DFT results

Q: What does MS-B86bl give for TiVS4 (space group P-3m1, #164)?
A: The DOS within ~0.2 eV of EF is 0.287 states/eV per atom, the DOS spin polarization near EF is 76.76 % and the maximum site-projected spin moment is 1.233 Bohr magnetons.

Q: What does WC give for Ta3Bi4 (space group I4/mmm, #139)?
A: The DOS within ~0.2 eV of EF is 0.899 states/eV per atom.

Task: estimate the PBEsol result for Mn4FeNi3 (space group Pmmm, #47).
Answer: DOS within ~0.2 eV of EF 0.917 states/eV per atom, DOS spin polarization near EF 6.29 % and maximum site-projected spin moment 3.389 Bohr magnetons

Q: What does HSE06 give for Sr2RhCdN (space group P4/mmm, #123) (-1% uniaxial deformation along [001])?
A: The DOS within ~0.2 eV of EF is 0.254 states/eV per atom.

Task: estimate the PBEsol result for TiNbPd8 (space group P4/m, #83) (4 GPa).
Answer: DOS within ~0.2 eV of EF 0.891 states/eV per atom

Task: estimate the r2SCAN+rVV10 result for Ir5Ni3 (space group I-4m2, #119) (ε_biax = -2.4% in the (001) plane).
Answer: DOS within ~0.2 eV of EF 1.400 states/eV per atom

Q: What does PBEsol give for Cr8Al (space group I4/mmm, #139)?
A: The DOS within ~0.2 eV of EF is 0.726 states/eV per atom.

Task: estimate the rMS-RPBEl result for NpCr2Ge2 (space group I4/mmm).
Answer: DOS within ~0.2 eV of EF 1.417 states/eV per atom, DOS spin polarization near EF 77.89 % and maximum site-projected spin moment 3.634 Bohr magnetons

Q: What does r²SCAN give for SrMg2Pd (space group Cmcm) (on the lattice of SrMg2Cu) (remark: doubtful: the k-mesh, or the interpolation on it, may be too coarse)?
A: The DOS within ~0.2 eV of EF is 0.620 states/eV per atom.

Q: What does PBEsol give for Ta2Fe3Ni4 (space group C2/m, #12)?
A: The DOS within ~0.2 eV of EF is 1.003 states/eV per atom, the DOS spin polarization near EF is -39.11 % and the maximum site-projected spin moment is 2.017 Bohr magnetons.

Task: estimate the r2SCAN+rVV10 result for Rh8Ge (space group I4/mmm, #139) (ε_biax = +1.5% in the (110) plane).
Answer: DOS within ~0.2 eV of EF 1.402 states/eV per atom

Task: estimate the PBEsol result for ScIrRh2 (space group P4/mmm, #123).
Answer: DOS within ~0.2 eV of EF 0.949 states/eV per atom and average Fermi velocity 4.051 10⁵ m/s